DFT results

When a surface Co atom (bonded to 7 Si, and to S of the adsorbate; 0.7 Å below the adsorbate-free surface's top heavy atom) beside reacted COS (split into CO (on Co) and S (on Co and Si)) on bare CoSi2(111), ending in a Si-Co-Si trilayer (coverage 0.91 per nm²) is calculated with PBEsol ΔSCF on r2SCAN+rVV10 geometries (remark: its lab check passed, but had no case like this; other products may be lower), the Co 2p3/2 chemical shift referenced to the substrate's own Co 2p3/2 line is -0.23 eV.